Calculated properties

r2SCAN ΔSCF gives a S atom occupying an As lattice site (S(As)) in B3 AlAs (charge +1, atom: Al with 3 As at 2.44 Å and 1 S at 2.47 Å, 2.5 Å from the defect) (remark: such values missed their lab check, which had only other elements; one k-point can split like atoms by about 0.3 eV) a core-level Al 2p binding-energy shift (relative to the perfect crystal) of 0.90 eV, an initial-state part of the Al 2p shift (relative to the perfect crystal) of 0.85 eV and a final-state (screening) part of the Al 2p shift (relative to the perfect crystal) of 0.05 eV. HSE predicts that oxygen vacancy near the SiO2/Ge(001) interface (d = 0.7 Å from interface 2 into a-SiO2, first shell 1 Ge / 1 Si) (remark: one site in one model; this method missed its lab check) has an effective correlation energy U (charge +1) of -1.35 eV. DFT-LDA gives polar orthorhombic (Pca21) ZrO2 with Mg on 3.12% of the cation sites, compensating vacancies on 1.56% of the O sites and uncompensated vacancies on 1.56% of the O sites (stress-free, one quasi-random Zr31MgO62 cell) (remark: not checked against measurements) a lattice constant a of 5.198 Å, a lattice constant b of 5.011 Å and a lattice constant c of 5.035 Å. binary-encounter-Bethe (BEB) theory on G0W0 levels//ωB97X-D3(BJ) predicts that gaseous V(NtBu)Cl3 (name: (tert-butylimido)trichlorovanadium) (remark: not checked against measurements) has an electron-impact ionization rate coefficient (Maxwellian electrons, kT = 2 eV) of 4.6e-16 m³/s, an electron-impact ionization rate coefficient (Maxwellian electrons, kT = 3 eV) of 4.5e-15 m³/s, an electron-impact ionization rate coefficient (Maxwellian electrons, kT = 5 eV) of 3.3e-14 m³/s and an electron-impact ionization rate coefficient (Maxwellian electrons, kT = 10 eV) of 1.8e-13 m³/s. HSE06 on r2SCAN+rVV10 geometries gives Al,Ta co-doped antipolar orthorhombic Pbca HfO2 with 6.25% Al and 6.25% Ta on the cation sites (lattice-matched to the polar phase's (001) plane under -2% biaxial strain, own minimum-energy orientation, cation disorder from a single Hf28Al2Ta2O64 SQS) (remark: not checked against measurements) an energy relative to the polar Pca21 film of -20.3 meV per formula unit. HISS predicts that a Mo vacancy near the interface of amorphous HfO2 on monolayer MoS2 (3.1 Å into the monolayer MoS2 from interface 2, at a site bonded to 6 S) (remark: one site in one model; one charge is only metastable; the carrier is trapped on other atoms nearby; not converged with the cell's size; the same calculation in HSE06 missed its lab check) has a transition level above valence band of monolayer MoS2 (-2/-3) of 2.18 eV. r2SCAN+rVV10 predicts that the etch step (*O)SiF3 + H2O(g) → *OH + SiF3(OH)(g) (H2O breaking the last Si-O back bond; once the site has reacted with 2 HF; the site also has a dative bond to *NH2) on amorphous Si2N2O with surface concentrations [NH2] = 1.7 nm⁻², [OH] = 3.4 nm⁻² and [NH] = 3.4 nm⁻² (at the Si whose 1.77 Å bond ruptures, initially bound to F at 1.64, 1.64 and 1.67 Å, N at 1.74 Å and O at 1.77 Å, lateral cell area 1.18 nm²) (remark: one patch of a glass that a learned potential made; one site of one small amorphous model; the reference surface relaxed to a lower form; the surface is metastable, as it has a lower form) has a zero-point correction to the adsorption energy before reaction of 0.09 eV. r2SCAN+rVV10 predicts that atomic N adsorbed on Si(111), with one OH on each top Si atom (coverage of 0.87 nm⁻²) (remark: a self-trapped state could be lower; the gap nearly closes, so it's sensitive to the cell and method; an idealized termination; a bond of the surface opens) has a shortest bond from adsorbate N to surface Si of 1.75 Å. PW6B95-D3(BJ)//ωB97X-D3(BJ) gives the oxidative addition reaction RhCl3 + Cl2 → RhCl5 in the gas phase (remark: the same calculation in ωB97M-V missed its lab check on activation energies; a ground state's spin is unsure; part of the path wasn't followed, so the barrier may be higher) an activation enthalpy at 298 K (from separated reactants, triplet path) of 14.7 kJ/mol. HSE06 ΔSCF on r2SCAN+rVV10 geometries gives an F atom (bonded to Cl) of intact adsorbed ClF3 on hydroxylated w-ZnO(0001) with a bridging OH coverage of 5.6 nm⁻² (surface coverage 0.92 nm⁻²) (remark: not checked against measurements; the slab has an unscreened polarization field; partly dissociated, with a bond stretched by over 18%; at best metastable, as a reacted form is lower; a bond of the surface opens; less sure, as electrons probably drifted into a level that the hole pulls down) a core-level F 1s binding-energy shift (relative to F bonded to Cl in gaseous ClF3, 1.71 Å from its heavy neighbour) of -3.73 eV. LC-ωPBE-D3(BJ)/SMD//B3LYP-D4 gives Si-H bond oxidation by CH3CO3H with HF in aqueous solution, SiH2(GeH3)-H cluster model of SiGe (3 more explicit waters, c(etchant) = 1 mol/L, etchant preassembled, oxidation in multiple steps) (remark: this method missed its lab check; the change with temperature is unreliable) a log10 of the Eyring rate per bond in s⁻¹ (80 °C, 1 mol/L of preassociated etchant) of -11.9. HISS gives a C atom occupying an O lattice site (C(O)) in monoclinic ZrO2 in P2_1/c (on O bonded to 4 Zr at 2.21 Å on average, magnetization 1 μB per cell at charge -1 and 0 μB per cell at charge -2) (remark: one charge is never the lowest (negative U); the host also self-traps holes; from an extrapolated curve; such barriers missed their lab check, and real ones can be far lower) a classical capture barrier from the configuration-coordinate curves (hole capture at charge -2) of 1.76 eV. transition-state theory on ωB97M-V//r2SCAN+rVV10 gives the reaction AsH2C(CH3)3(g) + CH3* → AsHC(CH3)3* + CH4(g) (exchange with a surface group; the molecule's H atom bonds to the surface group's C atom, and the rest of the molecule stays on the surface) at a surface Ga atom at the trench's edge on β2(2×4) reconstruction of otherwise bare GaAs(001) (neighbouring As site occupied by H, cell area 2.55 nm²) (remark: not checked against measurements) a log10 of the rate constant of crossing the barrier in s⁻¹ (from the adsorbed state, 400 °C) of -0.8, a log10 of the rate constant of crossing the barrier in s⁻¹ (from the adsorbed state, 550 °C) of 1.6 and a log10 of the rate constant of crossing the barrier in s⁻¹ (from the adsorbed state, 700 °C) of 3.3. HSE06-D3(BJ)//r2SCAN+rVV10 gives the reaction Ti(NH3)* + NH3(g) → Ti(NH3)2* at a top Ti atom (originally bonded to 4 O and 2 F) on fluorinated anatase TiO2 (101) slab with 10.3 F atoms per square nanometre (in-plane supercell area: 1.16 nm2) (remark: not checked against measurements; a state may be metastable) a reaction energy of the ligand's uptake of -0.67 eV. optB88-vdW//rev-vdW-DF2 predicts that the decomposition of surface-bound CHCHO to surface-bound CHCO and hydrogen adatom on Ir(100) (remark: not checked against measurements) has a reaction energy (each species adsorbed separately) of -0.16 eV. PBEsol ΔSCF on r2SCAN geometries predicts that an added N atom (bonded to 3 Ti at 2.07 to 2.26 Å and 2 Hf at 2.09 to 2.26 Å; 1.5 Å outside the electrode's outer plane that the polarization points towards) at interstitial N (1.5 Å outside the electrode's outer plane that the polarization points towards) in a stack of orthorhombic Hf0.5Zr0.5O2 between TiN(111) electrodes with 5.6 more O per nm² (remark: atoms' shifts narrowly missed their lab check; one small model of the interface; the oxide has a head-to-head domain wall; includes a wider rearrangement of the stack) has a core-level N 1s binding energy (from the Fermi level, calibrated to one measured line) of 397.42 eV, a core-level N 1s binding-energy shift (relative to the mean line inside the electrode without the defect) of 0.18 eV, an initial-state part of the N 1s shift (relative to the mean line inside the electrode without the defect) of -0.05 eV and a final-state (screening) part of the N 1s shift (relative to the mean line inside the electrode without the defect) of 0.23 eV. r2SCAN+rVV10 on rescaled rev-vdW-DF2 geometries gives migration of the B atom from a deeper site toward the Al-terminated (100) surface of NiAl (1.5 B nm⁻², initial state: lowest-energy site 2.15–4.3 Å deep, final state: lowest-energy site ≤ 2.15 Å deep) (remark: not checked against measurements; run without spin, though it may be magnetic; a lower route may have been missed) an overall barrier (without zero-point energy) of 0.27 eV. PBEsol on r2SCAN+rVV10 geometries predicts that an unsupported (110) slab of rutile TiO2 (space group P42/mnm) containing 6 cation layers (2×1, no adsorbates, 2 Nd_Ti + 1 V_O / 38 Å², dopants in the outermost cation layer) (remark: the same calculation in r2SCAN+rVV10 missed its lab check) has a segregation energy from the film's middle (negative if favorable) of -0.204 eV per Nd. HSE gives nitrogen substituting for oxygen near the interface of amorphous Al2O3 on amorphous InGaZn4O7 (layer: amorphous InGaZn4O7, distance from interface 1: 1.0 Å, bonded atoms: 1 Al + 2 Ga + 1 Zn) (remark: one site in one model; includes a wider rearrangement of the stack; this method missed its lab check) an effective correlation energy U (charge +2) of 0.60 eV, an effective correlation energy U (charge +1) of -0.31 eV and an effective correlation energy U (charge 0) of 0.02 eV. RPBE-D3//r2SCAN+rVV10 predicts that SiH3(NiPr2) adsorbed on bare In0.5Ga0.5As(110) (coverage 0.69 per nm², intact) (remark: the same calculation in r2SCAN+rVV10 missed its lab check; the alloy is an ordered stand-in) has an adsorption energy (negative if bound) of -0.67 eV. PBEsol on HSE06 geometries predicts that the F–F complex (F(O)–F(O)) in cubic Y2O3 (charge -1, spin 1/2, about C1 symmetry, nucleus: F with 4 Y at 2.34 to 2.49 Å and 1 F at 2.49 Å, part of the defect, 2.34 Å from the atom with the most spin) (remark: in a test radical the isotropic part was over 25% off the all-electron value) has an isotropic ¹⁹F hyperfine coupling a of 15.4 MHz and an axial ¹⁹F hyperfine coupling b (A∥ = a + 2b) of 2.62 MHz. r²SCAN gives an O atom (bonded to 2 In, 1 Ga and 1 Zn; 3.52 Å from the defect) at an O vacancy (charge 0; the missing O was bonded to 2 In, 1 Ga and 1 Zn; nearest metals Zn at 1.7 Å, Ga at 1.7 Å, In at 2.4 Å, In at 2.4 Å and Ga at 3.3 Å) in amorphous In-Ga-Zn-O (In:Ga:Zn = 4:1:1) (remark: such values missed their lab check; a learned potential made the glass) a quadrupole coupling C_Q of ¹⁷O of 2.50 MHz and a field-gradient asymmetry η of 0.22. rev-vdW-DF2 gives HCOO adsorbed on Mo(110) precovered with 5.3 I per nm² (1.12 nm² cell) (remark: this method missed its lab check on clean surfaces) a formation energy (against H2O(g), CH4(g) and H2(g)) of 0.62 eV and a change in adsorption energy from the clean surface (positive if weaker) of 0.77 eV. rev-vdW-DF2 gives an ordered monolayer of the amine C10H6F17N (R-NH2 → RNH2*, R = 1H,1H,2H,2H-perfluorodecyl) on bare Rh(111) surface (Γ = 2.3 molecules nm⁻², 1/cell) (remark: this kind of calculation missed its lab check; such tilts were far too large) a tilt of the tails from the surface normal of 57 degrees. RPBE//r2SCAN+rVV10 predicts that the etch step (*NH)SiF3 + HCl(g) → *NH2 + SiClF3(g) (HCl breaking the last Si-N back bond) on hydroxylated α-cristobalite SiO2(101) (4.9 OH/nm², single silanols) (lateral cell size: 1.63 nm²) (remark: not checked against measurements; the reference surface relaxed to a lower form) has an adsorption energy before reaction (negative if bound) of 0.00 eV, a reaction energy (from the separated reactants to the separated products) of -0.30 eV, a reaction energy (from the separated reactants to the adsorbed products, before desorption) of -0.18 eV and a desorption energy of the gaseous product of -0.12 eV. RPBE predicts that a stepped Au(100) surface with a single In adatom at a close-packed step (remark: the same calculation in r2SCAN+rVV10 missed its lab check on barriers) has a hopping barrier on the upper terrace of 0.296 eV, a hopping barrier along the step's foot of 0.210 eV, a barrier for descending the step by a hop, from its upper edge of 0.337 eV, a Ehrlich-Schwoebel barrier by a hop (descent saddle less terrace saddle) of 0.074 eV, a barrier for descending the step by exchange, from its upper edge of 0.356 eV and a Ehrlich-Schwoebel barrier by exchange (descent saddle less terrace saddle) of 0.093 eV. PBEsol on rescaled r2SCAN geometries gives carbon trapped by the nitrogen vacancy in trigonal Ta2N in P-31m (lowest-energy N site, C coordinated to 6 Ta) (remark: not checked against measurements; the lowest interstitial has a host atom off its site, which may take a high barrier to reach; in the undisturbed crystal it would dissolve less, bind to vacancies more strongly and perhaps move faster) a binding energy of interstitial C to the vacancy (positive if they attract, without zero-point energy) of 2.13 eV and a binding energy of interstitial C to the vacancy (positive if they attract, with zero-point energy from r2SCAN) of 2.13 eV. rev-vdW-DF2 predicts that a van der Waals heterostructure of monolayer InSe on polar monolayer Ga2Te3 (α-In2Se3 structure) (1×1 on 1×1 unit cells, polar layer strained to match, value with its dipole toward InSe minus value with it pointing away) (remark: not checked against measurements; rough, as the gap is nearly or fully closed; sensitive to the choice of valence shells) has a change in energy of 0.73 meV/Å². rev-vdW-DF2//r2SCAN+rVV10 predicts that the etch step *TaOCl + *Cl → TaOCl2(g) (the Ta is an adatom, and takes Cl from the terrace) on Ta(110) with a terrace Cl coverage of 3.3 nm⁻² (in-plane supercell area: 1.23 nm2) (remark: not checked against measurements; a higher saddle may lie on the way; the open-shell product is less sure) has an overall barrier (largest rise from any state to a later one, desorption included) of 5.12 eV. r²SCAN gives an Ir atom occupying a C lattice site (Ir(C)) in cubic TaC in Fm-3m a Bader charge of Ir of -1.56 e, a magnetic moment of Ir of 0 μB, a relaxation volume of 15.0 Å³, a shortest Ir-Ta distance of 2.45 Å and a shortest Ir-C distance of 3.19 Å. r2SCAN on HSE06 geometries gives a N interstitial defect (N(i)) in monoclinic ZnGaInO4 in P2/m (Ga and Zn ordered in rows, charge 0, spin 1/2, about Cs symmetry, nucleus: In with 5 O at 2.16 to 2.19 Å and 1 N at 2.18 Å, 2.18 Å from the atom with the most spin) a quadrupole coupling eQVzz/h of ¹¹⁵In of 120 MHz and a net spin on the atom (in its Voronoi cell) of -0.004 electrons. r2SCAN molecular dynamics gives the recoil ejection of O from the surface of Si0.5Ge0.5(100)-(2×1) with one H per dimer atom plus 3.3 additional O per nm² (T = 0 K, cell area A = 1.22 nm², outward recoil ⊥ surface, O bound to 2 substrate Si atoms, height −1.36 Å relative to the topmost atom) (remark: not checked against measurements; from the kinematics of one elastic head-on hit from behind, so not a sputtering threshold) a minimum He ion energy to give the threshold recoil of 18.8 eV, a minimum Ne ion energy to give the threshold recoil of 12.2 eV, a minimum Ar ion energy to give the threshold recoil of 14.7 eV, a minimum Kr ion energy to give the threshold recoil of 22.3 eV, a minimum Xe ion energy to give the threshold recoil of 31.1 eV and a minimum electron energy to give the threshold recoil of 81.3 keV.